DFT results

* niobium gallium arsenide (Nb₆GaAs) (space group Pm3̄, cubic): r2SCAN+rVV10 formation energy per atom -0.35 eV atom⁻¹
* intermetallic BaCa₂Bi₃ (space group P6₃/mcm, hexagonal): rev-vdW-DF2 formation energy per atom -0.82 eV atom⁻¹
* tantalum niobium molybdenum silicide (TaNbMoSi₆) (space group P2, monoclinic): r²SCAN formation energy per atom -0.46 eV atom⁻¹
* aluminum silicide (Al₂Si) (space group P6₃/mmc, hexagonal): r²SCAN formation energy per atom 0.24 eV atom⁻¹
* Mo₈O₁₅N (space group P1̄, triclinic): r²SCAN formation energy per atom -1.99 eV atom⁻¹
* titanium niobium nitride (Ti₄NbN₅) (space group R3̄m, rhombohedral): r²SCAN formation energy per atom -1.78 eV atom⁻¹
* LiNiSbO4 (space group Pmc21): r2SCAN+U formation energy per atom -1.70 eV atom⁻¹
* palladium indium antimonide (Pd₂InSb) (space group P4/mmm, tetragonal): PBEsol formation energy per atom -0.38 eV atom⁻¹
* Y₉HgTaMo₅O₃₂ (space group P2, monoclinic): PBEsol formation energy per atom -2.85 eV atom⁻¹
* intermetallic U₄MoCr (space group P6/mmm, hexagonal): LDA formation energy per atom 0.04 eV atom⁻¹
* Ca2PO3N (space group P212121), no spin: r²SCAN formation energy per atom -2.65 eV atom⁻¹
* intermetallic CoBe₃Al₂ (space group P6₃/mmc, hexagonal): PBEsol formation energy per atom -0.27 eV atom⁻¹
* silver niobium oxide (AgNbO₃) (space group R3c, rhombohedral): HSE06 formation energy per atom -1.94 eV atom⁻¹
* indium oxide (In₁₆O₁₇) (space group I4̄m2, tetragonal): r²SCAN formation energy per atom -1.54 eV atom⁻¹
* intermetallic NbCuGaAl (space group Pmmm, orthorhombic): r²SCAN formation energy per atom -0.36 eV atom⁻¹
* TiSi₃C₄ (space group P3m1, trigonal): HSE06 formation energy per atom -0.21 eV atom⁻¹